When an Y2Hf2O7 pyrochlore(110) slab is calculated with r2SCAN, the γ_surf is 1.2 J m⁻².
When a wolframite-type GaTaO4(011) slab is calculated with r2SCAN, the γ_surf is 1.2 J m⁻².
We ran r2SCAN+rVV10 on a tetragonal CsPb2Cl5(211) slab (I4/mcm) and found that its γ_surf is 0.3 J m⁻².
We ran r2SCAN+rVV10 on the (211) surface of Al2SnTe (aluminum tin telluride) (I-42d) and found that its γ_surf is 0.7 J m⁻².
We ran r2SCAN on a Sc3BO6(110) slab (Cmc2_1) and found that its γ_surf is 1.4 J m⁻².
We ran r2SCAN on the (112) surface of LuPdGa (Pnma) and found that its γ_surf is 1.4 J m⁻².
We ran r2SCAN on the (10-10) surface of Hf2Rh3Cd (P-3m1) and found that its γ_surf is 1.9 J m⁻².
We ran r2SCAN+rVV10 on a ZnGeBiAs(11-23) slab (R3m) (remark: perhaps lowered by a distortion) and found that its γ_surf is 0.3 J m⁻².
When the (010) surface of Cu6Al5 intermetallic (Cm) is calculated with r2SCAN, the γ_surf is 1.3 J m⁻².
When a MgHf(SO4)3(01-12) slab (R3c) is calculated with r2SCAN (remark: may be polar), the γ_surf is 0.7 J m⁻².
We ran r2SCAN on a B2 CoAl(110) slab (Pm-3m) and found that its γ_surf is 2.4 J m⁻².
We ran r2SCAN+rVV10 on an As2TeSe2(401) slab (C2/m) and found that its γ_surf is 0.2 J m⁻².
We ran r2SCAN on the (001) surface of LaMn2Si2 (lanthanum manganese silicide) (I4/mmm) and found that its γ_surf is 1.5 J m⁻².
We ran r2SCAN+rVV10 on the (10-10) surface of Co2Ga2Ge (cobalt gallium germanide) (P-3m1) (no spin) and found that its γ_surf is 1.8 J m⁻².
When the (101) surface of AgHg2AlS4 (silver mercury aluminum sulfide) (I-42m) is calculated with r2SCAN, the γ_surf is 0.3 J m⁻².
We ran r2SCAN on a V20BeSi4C7(102) slab (Cmm2) and found that its γ_surf is 3.0 J m⁻².
When the (110) surface of BiMg2VO6 (bismuth magnesium vanadium oxide) (Cmcm) is calculated with r2SCAN, the γ_surf is 0.9 J m⁻².
When the (001) surface of BiGa7Se20 (bismuth gallium selenide) (Cm) is calculated with r2SCAN+rVV10 (remark: perhaps lowered by a distortion), the γ_surf is 0.2 J m⁻².
When the (20-21) surface of W2GaC (tungsten gallium carbide) (P6_3/mmc) is calculated with r2SCAN, the γ_surf is 1.8 J m⁻².
We ran r2SCAN on the (001) surface of Nb4NiGa (P4/mcc) (no spin) and found that its γ_surf is 2.6 J m⁻².
When the (011) surface of Gd2NiPtO6 (gadolinium nickel platinum oxide) (P2_1/c) is calculated with r2SCAN, the γ_surf is 1.6 J m⁻².
When the (101) surface of TbAg8Al4 (I4/mmm) is calculated with r2SCAN, the γ_surf is 0.8 J m⁻².
When the (01-11) surface of Ti3TaAl2C2 (titanium tantalum aluminum carbide) (P3m1) is calculated with r2SCAN+rVV10, the γ_surf is 2.6 J m⁻².
When the (111) surface of FeCoPt2 intermetallic (P4/mmm) is calculated with r2SCAN, the γ_surf is 2.0 J m⁻².
We ran r2SCAN on the (111) surface of kyawthuite (BiSbO4) and found that its γ_surf is 0.9 J m⁻².
When an Ag2GaBO4(210) slab (I-4) is calculated with r2SCAN, the γ_surf is 0.9 J m⁻².
When the (311) surface of Mg6NiO8 (magnesium nickel oxide) (Fm-3m) (no spin) is calculated with r2SCAN+U (remark: may be polar), the γ_surf is 2.2 J m⁻².
We ran r2SCAN on the (210) surface of Mg3Al2Ge3 (Pnma) and found that its γ_surf is 0.7 J m⁻².
We ran r2SCAN on the (130) surface of Sc3AuN (Imma) and found that its γ_surf is 1.7 J m⁻².
We ran r2SCAN+U on the (111) surface of Bi2NiMnO6 (bismuth nickel manganese oxide) (C2/c) and found that its γ_surf is 0.8 J m⁻².
We ran r2SCAN on the (001) surface of CoRu intermetallic (Pmma) and found that its γ_surf is 2.6 J m⁻².
We ran r2SCAN on the (110) surface of Fe2BeSi (iron beryllium silicide) (I4/mmm) and found that its γ_surf is 2.4 J m⁻².